We ran BEEF-vdW on VNi2Pb (space group P21/m) (using the VNi2Ge cell parameters) and found that its DOS within ~0.2 eV of EF is 0.771 states/eV per atom.
We ran OFR2 on beta1-Ni3Si ([110], [001] shear strain component = +1.2%) and found that its DOS within ~0.2 eV of EF is 0.559 states/eV per atom, its mean Fermi speed is 1.525 10⁵ m/s, its energy difference ΔE with respect to the unstrained lattice is 0.688 meV atom⁻¹ and its τ is 1.770 GPa.
We ran PBEsol on CrGa2As2 (space group Ibam) and found that its DOS within ~0.2 eV of EF is 0.220 states/eV per atom, its spin polarization near EF is 39.18 % and its maximum spin magnetic moment on a single atom is 1.833 μB.
We ran LAK on antiperovskite Lu3AlC and found that its DOS within ~0.2 eV of EF is 0.106 states/eV per atom.
When Ga5N3P2 (space group R3m) (+3% biaxial strain in the (0001) plane) is calculated with PBEsol, the DOS within ~0.2 eV of EF is 0.048 states/eV per atom, the energy difference ΔE with respect to the unstrained lattice is 19.09 meV atom⁻¹ and the mean biaxial stress (tension positive) is 6.730 GPa.
When GaSb (space group I-4m2) is calculated with r2SCAN, the DOS within ~0.2 eV of EF is 0.355 states/eV per atom, the mean Fermi speed is 12.82 10⁵ m/s and the E − EWZ is 286.7 meV atom⁻¹.
When Co3CuAl4 (space group P4/mmm) (-1.2% uniaxial deformation along [100]) is calculated with r2SCAN, the DOS within ~0.2 eV of EF is 0.349 states/eV per atom, the energy difference ΔE with respect to the unstrained lattice is 1.317 meV atom⁻¹ and the uniaxial stress (+ tensile, − compressive) is -3.022 GPa.
When ScRhPtSn (space group I-4m2) (under biaxial strain of +4.5% in the (110) plane) is calculated with vdW-DF-cx, the DOS within ~0.2 eV of EF is 0.547 states/eV per atom and the mean Fermi speed is 2.618 10⁵ m/s.
When ZrNi3Ge4 (space group Pm) is calculated with optPBE-vdW, the DOS within ~0.2 eV of EF is 0.472 states/eV per atom.
When Ca5Pb4Al (space group P4/mmm) (pressure: 0.5 GPa) is calculated with r2SCAN+rVV10, the DOS within ~0.2 eV of EF is 0.353 states/eV per atom.
We ran r2SCAN+rVV10 on FeCo3Pd (space group P21/m) and found that its DOS within ~0.2 eV of EF is 0.705 states/eV per atom, its spin polarization near EF is -56.98 % and its maximum spin magnetic moment on a single atom is 3.105 μB.
When HfNbSe2Te2 (space group C2/m) (+1% biaxial strain parallel to (100), zero out-of-plane strain) is calculated with r2SCAN+rVV10, the DOS within ~0.2 eV of EF is 0.483 states/eV per atom, the energy difference ΔE with respect to the unstrained lattice is 1.815 meV atom⁻¹ and the mean biaxial stress (tension positive) is 1.196 GPa.
When FeRu3 (space group I4/mmm) is calculated with LDA (remark: not the ground state), the DOS within ~0.2 eV of EF is 1.329 states/eV per atom, the mean Fermi speed is 4.403 10⁵ m/s, the spin polarization near EF is -7.27 % and the maximum spin magnetic moment on a single atom is 0.769 μB.
We ran PBEsol on Co (space group Pm-3n) and found that its DOS within ~0.2 eV of EF is 1.160 states/eV per atom, its spin polarization near EF is -75.19 %, its arithmetic mean of the Voigt and Reuss shear moduli is 77.18 GPa, its Young's modulus E in the Hill approximation is 208.6 GPa, its C11 is 438.9 GPa and its C12 is 131.8 GPa. In experiments on Co (P63/mmc), the shear modulus is 75 GPa and the Young's modulus is 211 GPa (in tension).
When CrMn8 (space group I4/mmm) (using the CrNi8 cell parameters) is calculated with r2SCAN (remark: doubtful: a missing or small moment may come from starting with too little spin, or none), the DOS within ~0.2 eV of EF is 1.246 states/eV per atom.
When PtB (space group I41/amd) is calculated with PBEsol, the DOS within ~0.2 eV of EF is 0.512 states/eV per atom.
We ran PBEsol on GaGeSb (space group P-3m1) and found that its DOS within ~0.2 eV of EF is 0.072 states/eV per atom.
We ran HSE06 on Zr3AlN (space group Cmcm) (+3% uniaxial deformation along [001]) and found that its DOS within ~0.2 eV of EF is 0.371 states/eV per atom, its energy difference ΔE with respect to the unstrained lattice is 10.23 meV atom⁻¹ and its uniaxial stress (+ tensile, − compressive) is 6.113 GPa.
When MgZr2N (space group C2/m) is calculated with HSE12, the DOS within ~0.2 eV of EF is 0.373 states/eV per atom and the mean Fermi speed is 4.816 10⁵ m/s.
When Co3Zn (space group R-3m) is calculated with PBEsol, the DOS within ~0.2 eV of EF is 1.033 states/eV per atom, the mean Fermi speed is 2.881 10⁵ m/s, the spin polarization near EF is -60.29 %, the maximum spin magnetic moment on a single atom is 1.583 μB, the magnetocrystalline anisotropy energy (positive for an easy axis) is 0.054 meV atom⁻¹ and the magnetocrystalline anisotropy energy density (positive for an easy axis) is 0.797 MJ/m³.
We ran HSE06 on Ni5Co2Sn (space group I4/mmm) and found that its DOS within ~0.2 eV of EF is 0.374 states/eV per atom, its spin polarization near EF is -35.58 % and its maximum spin magnetic moment on a single atom is 2.224 μB.
When HfGe2 (space group Cmcm) (+3% uniaxial strain along [100], other dimensions held) is calculated with PBEsol, the DOS within ~0.2 eV of EF is 0.279 states/eV per atom, the energy difference ΔE with respect to the unstrained lattice is 9.368 meV atom⁻¹ and the uniaxial stress (+ tensile, − compressive) is 5.846 GPa.
We ran AM05 on CrB-type NbB (space group Cmcm) and found that its DOS within ~0.2 eV of EF is 0.245 states/eV per atom and its mean Fermi speed is 5.878 10⁵ m/s.
We ran LDA on Fe2CoB2 (space group Immm) (pressure: 5 GPa) and found that its DOS within ~0.2 eV of EF is 0.818 states/eV per atom, its spin polarization near EF is -27.71 % and its maximum spin magnetic moment on a single atom is 1.455 μB.